First-principles data

DFT-PBEsol predicts that the band of the O-H stretch of OH bonded to Hf (the higher in wavenumber of 2 such; one mode per cell) at the reacting site after the step O-HfCl2(OH)* + H2O → O-HfCl(OH)2* + HCl (earlier: HfCl4 binds at O-H and loses Cl as HCl, then H2O replaces the grafted group's Cl with OH, releasing HCl) on low-cristobalite SiO₂(101) (single-silanol coverage: 4.9 nm⁻²) (1.6 nm² cell) (remark: not checked against measurements; the product may have lower forms; rough, from few k-points) has an infrared intensity per cell, sum of the two in-plane polarizations of 150 km/mol.